First-principles data

compound & symmetry & case & functional & remark & result \\
\hline
Na3SiSe4 & P2_1/c & substitutional As on the Se site (AsSe), site multiplicity 4, Wyckoff letter e, coordinates 0.48 0.15 0.22 & r²SCAN+rVV10 with HSE06 band edges & - & unpaired-electron count n_unp at a net charge of +1 0.00; unpaired-electron count n_unp at a net charge of 0 1; unpaired-electron count n_unp at a net charge of -1 0.00 \\
In2TiO5 & Pnma & missing In atom (VIn), multiplicity 4, Wyckoff letter c, fractional position 0.1, 0.25, 0.08 & r²SCAN with HSE06 band edges & further charges may be stable & unpaired-electron count n_unp at a net charge of +3 0.00; unpaired-electron count n_unp at a net charge of +2 1; unpaired-electron count n_unp at a net charge of +1 2; unpaired-electron count n_unp at a net charge of -1 0.00; unpaired-electron count n_unp at a net charge of -3 0.00 \\
Rb2YScTe4 & P2/m & Mg on Y's site & r²SCAN+rVV10 with HSE06 band edges & further charges may be stable & unpaired-electron count n_unp at a net charge of 0 1; unpaired-electron count n_unp at a net charge of -1 0.00 \\
Sr3ZnPtO6 & R-3c & missing Sr atom (VSr) & r²SCAN with HSE06 band edges & further charges may be stable & unpaired-electron count n_unp at a net charge of -1 1; unpaired-electron count n_unp at a net charge of -2 0.00 \\
Mg2BrCl3 & R-3m & Ni on Mg's site, site 9e at 0.5 0 0 & r²SCAN+rVV10 with HSE06 band edges & - & unpaired-electron count n_unp at a net charge of +1 1; unpaired-electron count n_unp at a net charge of 0 2; unpaired-electron count n_unp at a net charge of -1 1; unpaired-electron count n_unp at a net charge of -2 0.00 \\
Sr2ZnO3 & Pnma & interstitial Zn & r²SCAN with HSE06 band edges & further charges may be stable & unpaired-electron count n_unp at a net charge of +2 0.00; unpaired-electron count n_unp at a net charge of +1 1; unpaired-electron count n_unp at a net charge of 0 0.00 \\
Ba2TiSi2O8 & P4bm & interstitial O & r²SCAN with HSE06 band edges & - & unpaired-electron count n_unp at a net charge of +2 2; unpaired-electron count n_unp at a net charge of 0 0.00; unpaired-electron count n_unp at a net charge of -2 0.00 \\
ZnBeGe2N4 & I-4 & Be antisite on the Ge site (BeGe), 2b site (0, 0, 0.5) & r²SCAN with HSE06 band edges & further charges may be stable & unpaired-electron count n_unp at a net charge of 0 2; unpaired-electron count n_unp at a net charge of -1 1; unpaired-electron count n_unp at a net charge of -2 0.00 \\
PbSb2O6-type CaSb2O6 & - & substitutional La on the Ca site (LaCa) & r²SCAN with HSE06 band edges & further charges may be stable & unpaired-electron count n_unp at a net charge of +1 0.00; unpaired-electron count n_unp at a net charge of 0 1 \\
Ag2SeO3 & P2_1/c & substitutional Cl on the O site (ClO), site multiplicity 4, Wyckoff letter e, coordinates 0.27 0.53 0.31 & r²SCAN with HSE06 band edges & - & unpaired-electron count n_unp at a net charge of +1 0.00; unpaired-electron count n_unp at a net charge of 0 1; unpaired-electron count n_unp at a net charge of -1 0.00 \\
PtO2 & P6_3mc & substitutional Cl on the O site (ClO), Wyckoff site 2b, x = 1/3, y = 2/3, z = 0.39 & r²SCAN+rVV10 with HSE06 band edges & further charges may be stable & unpaired-electron count n_unp at a net charge of +1 0.00; unpaired-electron count n_unp at a net charge of 0 1 \\
SrGaTaO5 & C2/c & Fe on Ta's site & r²SCAN with HSE06 band edges & - & unpaired-electron count n_unp at a net charge of +1 4; unpaired-electron count n_unp at a net charge of 0 3; unpaired-electron count n_unp at a net charge of -2 5; unpaired-electron count n_unp at a net charge of -3 4 \\